[DFT (r2SCAN)] Pa2BaO6 (space group P-31m, No. 162): bulk modulus = 75 GPa
[hybrid DFT (HSE06)] AlCsTe2 (space group C2/c, No. 15): E_f = -0.99 eV/atom
[r2SCAN+rVV10] Cd12Hg2GdLiS16 (space group Cm, No. 8): calculated energy gap = 1.53 eV
[DFT (r2SCAN)] SnSr3SeS3 (space group Cm, No. 8): V/N = 28.3 Å^3/atom
[DFT (r2SCAN)] marcasite-type NiSb2, (110) facet, spin-restricted: surface energy = 0.78 J m⁻²
[r2SCAN+U] CrAlNiO4 (space group Imma, No. 74): bulk modulus = 221 GPa
[DFT (r2SCAN)] Ni5N (space group Cmmm, No. 65): shear modulus G = 74 GPa, modulus of elasticity = 199 GPa
[DD-RSH-CAM with spin-orbit coupling] Ag2LiSbS4 (space group Pmn21, No. 31): calculated energy gap = 2.26 eV
[DFT (r2SCAN)] Cd7Mg24TlPS31 (space group R3m, No. 160), (01-15) facet (remark: may be polar): surface energy = 0.81 J m⁻²
[DFT (r2SCAN)] TcAs (space group P213, No. 198): V/N = 15.3 Å^3/atom
[r2SCAN+rVV10] Hg7MoSbP12 (space group P-3, No. 147): E_f = 0.12 eV/atom
[r2SCAN+rVV10] MoWO6 (space group P21/m, No. 11): V/N = 12.3 Å^3/atom
[r2SCAN+rVV10] Cd2RaAs2 (space group P-3m1, No. 164): net magnetic moment μ = 0.00 μ_B/atom
[DFT (r2SCAN)] MoCuSBr (space group P63/m, No. 176): volumetric mass density = 4.75 g/cc, signed distance to the hull of all other phases (positive above) = 198 meV atom⁻¹, cohesive energy = 3.95 eV/atom, electronic DOS g(EF) = 0.44 per eV per atom
[r2SCANh] TiO2 (space group C2/m, No. 12): net magnetic moment μ = 0.00 μ_B/atom
[DFT (r2SCAN)] YSmCs2S4 (space group Pmma, No. 51): V/N = 29.8 Å^3/atom
[DFT (r2SCAN)] Sn3Th5 (space group P63/mcm, No. 193): shear modulus G = 38 GPa, modulus of elasticity = 97 GPa
[hybrid DFT (HSE06)] InTlSe2 (space group R-3m, No. 166): calculated energy gap = 0.51 eV [experiment: InTlSe2 (I4/mcm): band gap 1.2 eV (indirect)]
[DFT (r2SCAN)] TaAu2 (space group Immm): V/N = 17.1 Å^3/atom
[r2SCAN+rVV10] HfTl2O3 (space group Pnma, No. 62): net magnetic moment μ = 0.00 μ_B/atom
[hybrid DFT (HSE06)] ZnMgS2 (space group P3m1, No. 156): V/N = 19.5 Å^3/atom
[r2SCAN+rVV10] Yb(OH)Cl (space group P63mc): V/N = 15.4 Å^3/atom
[DFT (r2SCAN)] BeAl2SiN4 (space group Pc): E_f = -1.50 eV/atom
[DFT (r2SCAN)] V2Mg9O12 (space group C2/m, No. 12): maximum local moment m_max = 1.48 Bohr magnetons, magnetisation μ0M = 0.00 T, energy of the lowest non-ferromagnetic order relative to the ferromagnetic state = -39 meV per magnetic atom
[DFT (r2SCAN)] Ga2IrRh (space group P4/mmm, No. 123): net magnetic moment μ = 0.00 μ_B/atom
[r2SCAN+rVV10] BaIrSb2 (space group Cmcm): shear modulus G = 35 GPa, modulus of elasticity = 91 GPa
[PET-MAD] ScNiSi (space group Pnma), (101) surface: machine learning force field (MLFF) energy of nondissociative N2 adsorption at MLFF-relaxed geometries = -0.71 eV
[optB86b-vdW] CdI2-type SiS2: E_f = -0.62 eV/atom [experiment: SiS2 (Ibam): formation enthalpy -250.6 kJ/mol (298 K)]
[r2SCAN+rVV10] Al3ScN4 (space group Cm, No. 8), (10-1) facet: surface energy = 2.13 J m⁻²
[DFT (r2SCAN)] AlGa3P4 (space group P-43m, No. 215): volumetric mass density = 3.68 g/cc, signed distance to the hull of all other phases (positive above) = 3 meV atom⁻¹, cohesive energy = 3.79 eV/atom
[r2SCAN+rVV10] Re2Mn3O10 (space group R-3m, No. 166): V/N = 16.0 Å^3/atom
[DFT (r2SCAN)] Nb2Tl3K8O6F9 (space group I4/mmm, No. 139): V/N = 18.1 Å^3/atom